First-principles data

crystal  space group  case  method  remark  result
SiH(CH₃)₃(ads) → Si(CH₃)₃(ads) + H(ads) on Ru(0001) at an O precoverage of 9.8 nm⁻²  -  supercell area of 1.02 nm²  RPBE//rev-vdW-DF2  the clean surface's value is doubtful; it binds differently on the clean surface  transition-state energy relative to that on the clean surface, both referenced to the gas phase -0.07 eV
hydroxylated α-Al2O3(0001), with 15.3 bridging OH per nm²  -  C atom (in a molecule with no bond to the surface; bonded to N and 2 C; C-N 1.36 Å, C-C 1.40 to 1.41 Å) of intact adsorbed benzotriazole, coverage 0.73 per nm²  PBEsol ΔSCF on r2SCAN+rVV10 geometries  not checked against measurements  core-level C 1s binding-energy shift (relative to C bonded to N and 2 C in gaseous benzotriazole, 1.36, 1.39 and 1.41 Å from its heavy neighbours) -1.36 eV
Rh  Fm-3m  Ti on Rh's site, 108-site supercell  r²SCAN  -  QTAIM atomic charge q(Ti) 1.53 e; closest Ti-Rh contact 2.68 Å; offset Δr(Ti) from the lattice site 0.00 Å; number of atoms in the first coordination shell around Ti 12; relaxation volume 1.3 Å^3; isotropic part of the elastic dipole tensor 2.2 eV
pristine Ir(111)  -  band of the rock of CH3 bonded to Si (the 3rd highest in wavenumber of 3 such; one mode per cell) at the reacting site after the step SiHMe3 → SiMe3* + H*, 1.0 nm² surface cell  r2SCAN+rVV10  such values missed their lab check in r2SCAN+rVV10; the product may have lower forms  harmonic vibrational frequency 661 cm-1; harmonic freq. (deuterated, H → D) 497 cm-1